Formula & Space group & Theory & rms displacement of Mg along c at 298 K [angstrom] & u$_{rms}$ of Mg perpendicular to c at 298 K [angstrom] & rms displacement of Zn along c at 298 K [angstrom] & u$_{rms}$ of Zn perpendicular to c at 298 K [angstrom] & rms displacement of Ni along c at 298 K [angstrom] & u$_{rms}$ of Ni perpendicular to c at 298 K [angstrom] \\
\hline
trigonal MgZnNiF$_6$ & No. 163 & r2SCAN+U & 0.090 & 0.075 & 0.097 & 0.075 & 0.071 & 0.072 \\